| compound | symmetry | case | functional | remark | result |
|---|---|---|---|---|---|
| BaLaCuO4 | I4mm | Cd substituting for Cu, 1 in 5 | r²SCAN+SOC | doubtful: the average over energy may be far from the value at the Fermi level itself, and can even change the other way | density of states within about 0.4 eV of the Fermi level 0.265 states/eV per atom |
| Ag4SiO4 | P42/n | chromium on the silicon site, substitution level 1/4 | r²SCAN+rVV10 | - | net spin moment of the cell 2 μB; largest spin moment on one atom 1.513 μB |
| HfCrSi (hafnium chromium silicide) | Pnma | - | r²SCAN+rVV10 | - | density of states within about 0.4 eV of the Fermi level 0.566 states/eV per atom |
| TiCrN | P4/nmm | (100) surface, 7.3 Å film | PBEsol | doubtful | mean distance to the nearest neighbour 1.949 Å; distance between the film's outermost nuclei 5.878 Å; shortest distance between two atoms 1.879 Å |
| In4PAsBi2 | Amm2 | - | SCAN0 | doubtful: the run may have ended in a false, metastable or unconverged electronic or spin state | theoretical band gap 0.60 eV |
| CaMgAu2 | - | (10-10) film, about 9 Å thick (on the ordered crystal's own axes) | vdW-DF-C09 | - | work function 2.77 eV |
| Pt3AuZn4 intermetallic | P4/mmm | - | PBEsol | - | bulk modulus 182 GPa |
| BaAuZn2Ga intermetallic | Fmm2 | - | MACE-MPA-0 (machine-learned potential) | doubtful | volume 23.1 Å³/atom |
| TiCo4Ge6 (titanium cobalt germanide) | I-42m | - | MACE-MPA-0 (machine-learned potential) | - | elastic constant C44 60.48 GPa; Poisson's ratio (Hill average) 0.325; longitudinal speed of sound in a polycrystal 5.595 km/s; transverse speed of sound in a polycrystal 2.847 km/s; elastic Debye temperature 389.4 K |
| TiTa2 intermetallic | I4/mmm | - | r²SCAN | - | volume 17.7 Å³/atom |
| Rb2AgBr3 (rubidium silver bromide) | Pnma | neutral silver vacancy, 48-atom simulation cell, with respect to the elemental phases | LDA | doubtful: it includes the strain energy of another functional's geometry | formation energy 1.31 eV |
| RhSb3Se4S4 | C2/m | - | r²SCAN+D3(BJ) | - | volume 23.4 Å³/atom |